RuTiK2O6 (No. 225) | HSE12s | electronic DOS in a window of about ±0.4 eV centered on the Fermi energy: 0.386 states/eV per atom